DFT results

Q: What does PBE0-D3(BJ) on r²SCAN+rVV10 geometries give for the reaction Si-O + H2O → Si-OH + H-O of one molecule with one Si-O bond in non-crystalline SiOCN with 11 atom % H (represented by Si40O40N18C10H14) (one typical scissile bond of 1.63 Å, first coordination shell of the attacked Si: 2 O, 1 N, 1 C, of the leaving O: 2 Si subtending 126°) (remark: the same calculation in r2SCAN+rVV10 missed its lab check on reaction energies; the glass is a bond-switching model; the attacked bond doesn't fully break)?
A: The reaction energy (from the free gas and the empty glass, negative if favourable) is 0.94 eV.

Q: What does DFT-r2SCAN give for the (023) twin boundary in C54 TiSi2 (lattice parameters ordered a < b < c) (remark: not checked against measurements)?
A: The grain boundary energy is 1.582 J/m² and the excess volume per area is 0.25 Å.

Task: estimate the transition-state theory on ωB97M-V//r²SCAN+rVV10 result for the reaction [C4H12NSi]* + Mo(CO)6 → [C4H12NSi]Mo(CO)5* + CO at a full inhibitor layer of bis(dimethylamino)dimethylsilane (bound by SiMe2(NMe2)2 + H* → SiC4H12N* + C2H7N; 1.8 per nm²) on amorphous Al2O3 with 7.2 OH per nm² (1.11 nm² cell, gas at 10 Pa) (remark: not checked against measurements; an unconfirmed saddle; one patch of a glass that a learned potential made; the slab has a lower form; with estimated vibrations).
Answer: log10 of the rate constant of the reaction from the adsorbed state in s⁻¹ (250 °C) -6.7

Task: estimate the DD-r²SCAN result for F on O's site in α-quartz SiO2 (P3221) (net spin 1 μB at charge 0 and 0 μB at charge -1, in a metastable form at charge 0) (remark: one charge is never the lowest (negative U); it has rearranged away from the named sites; one vibration describes it poorly; such barriers missed their lab check, and real ones can be far lower).
Answer: classical capture barrier from the configuration-coordinate curves (electron capture at charge 0) 0.29 eV, Marcus capture barrier (electron capture at charge 0) 0.05 eV and Marcus capture barrier (hole capture at charge -1) 0.95 eV

Task: estimate the optB88-vdW//rev-vdW-DF2 result for C2H4 on Al-terminated θ-CuAl2(001) with 4.1 preadsorbed C2H5 per nm² (slab area 1.46 × 10⁻¹⁴ cm² per cell) (remark: the same calculation in rev-vdW-DF2 missed its lab check on clean surfaces; the surface itself rearranges).
Answer: adsorption energy (negative if bound) -1.17 eV and change in adsorption energy from the clean surface (positive if weaker) 0.06 eV

Q: What does r²SCAN on r²SCAN+rVV10 geometries give for a C atom (bonded to 3 H and Al) of intact adsorbed AlMe3 on O(2×2)/Ru(0001) surface with hcp-site O at 1/4 ML coverage (coverage = 0.99/nm2) (remark: partly dissociated, with a bond stretched by over 18%; at best metastable, as a reacted form is lower)?
A: The Bader charge of C (ground state) is -0.69 e, the Bader charge of C (with the core hole, counting its charge) is -1.34 e and the adsorbate's gain of Bader electrons with the core hole (which overstates the charge transfer) is 0.46.

Q: What does ωB97M-V without VV10//ωB97X-D3(BJ) give for gaseous ZnMe(OH) (name: hydroxo(methyl)zinc)?
A: The dipole moment is 1.84 D.

Task: estimate the harmonic transition-state theory on rev-vdW-DF2 result for the reaction CH2C(O)CHCO* → CH2C(CH)O* + CO* on Ni(111) (remark: this method missed its lab check on barriers).
Answer: log10 of the forward rate constant in s⁻¹ (200 °C) 7.4, log10 of the forward rate constant in s⁻¹ (300 °C) 8.5, log10 of the forward rate constant in s⁻¹ (400 °C) 9.2 and log10 of the backward rate constant in s⁻¹ (300 °C, per site at unit coverages) 3.7

Task: estimate the r²SCAN+rVV10 result for HF on a GaN(0001) slab with 75% as many Cl as top Ga atoms (adsorbed as the whole molecule, 0.95 per square nanometre) (remark: distant slab atoms move, so it may depend on the cell's size; the slab has an unscreened polarization field).
Answer: deformation energy of the surface 0.65 eV, deformation energy of the adsorbate 0.29 eV, interaction energy of the deformed adsorbate and surface -1.47 eV, nonlocal dispersion term of the adsorption energy -0.10 eV, zero-point energy change on adsorption 0.04 eV and highest harmonic wavenumber of the adsorbate 2120 cm-1

Task: estimate the LAK on r²SCAN geometries result for an O atom (bonded to 2 Ga and 1 Zn; 3.81 Å from the defect) at an O vacancy (charge +2; the missing O was bonded to 1 Ga and 2 Zn; nearest metals Zn at 2.2 Å, Ga at 2.3 Å, Zn at 2.5 Å, Zn at 3.1 Å and Ga at 3.7 Å) in low-density non-crystalline InGaZnO4 (mass density 5.53 g/cm³) (remark: such values missed their lab check; a learned potential made the glass).
Answer: quadrupole coupling C_Q of ¹⁷O 4.80 MHz

Task: estimate the PBE0-D3(BJ)//ωB97X-D3(BJ) result for gaseous CClBr2 (name: dibromochloromethyl radical).
Answer: adiabatic ionization energy 7.90 eV

Q: What does HSE06-D3(BJ)//r²SCAN+rVV10 give for the reaction Al* + 3 F* + PMe3(g) → Al vacancy + AlF3(PMe3)(g) at a top Al atom (originally bonded to 5 F) on α-AlF3(11-20) surface (periodic surface cell, 1.39 nm² in area) (remark: not checked against measurements)?
A: The overall reaction energy per atom removed is 2.24 eV.

Task: estimate the LAK on r²SCAN geometries result for an O atom (bonded to 4 In; 2.76 Å from the defect) at an O vacancy (charge +2; the missing O was bonded to 3 In; nearest metals In at 1.9 Å, In at 2.3 Å, In at 2.4 Å, In at 3.1 Å and Ga at 3.2 Å) in amorphous oxide of In and Ga in the atomic ratio 1:1 (remark: such values missed their lab check; a learned potential made the glass).
Answer: quadrupole coupling C_Q of ¹⁷O 1.58 MHz

Task: estimate the r²SCAN on r²SCAN+rVV10 geometries result for intact adsorbed GaMe3 on β-Si3N4(0001) with 6.0 NH2 and 6.0 NH per nm² (coverage 0.67 per nm²).
Answer: shift of the vacuum level by the adsorbate (relative to the adsorbate-free surface) 0.88 eV

Task: estimate the DFT (LDA) result for a bilayer of α-In2Se3-type Ga2S3 (fourfold side down) in AbBcA CbBaC stacking (stacking listed bottom to top, anions in uppercase) (remark: not checked against measurements).
Answer: valence band maximum relative to the vacuum above -6.924 eV and conduction band minimum relative to the vacuum above -6.719 eV

Task: estimate the a collision-limit estimate on PBE0-D3(BJ) result for the gas-phase reaction ZrF3Cl → ZrF3 + Cl (remark: not checked against measurements).
Answer: log10 of an upper bound on the high-pressure rate constant in s⁻¹ (200 °C) -37.4, log10 of an upper bound on the high-pressure rate constant in s⁻¹ (300 °C) -28.0 and log10 of an upper bound on the high-pressure rate constant in s⁻¹ (400 °C) -21.4